crystal	space group	functional	net magnetization [μB/atom]
H3 Mn1 N1 S1	P2₁/m	r²SCAN+rVV10	0.00